Calculated properties

C4H11AuBIN2 (P-1, no. 2)
functional: r2SCAN+rVV10
bulk over shear modulus: 2.08
longitudinal sound speed: 2.53 km/s
transverse sound speed: 1.37 km/s
mean sound speed: 1.53 km/s
Debye temperature: 202 K
minimum lattice thermal conductivity: 0.58 W/(m K)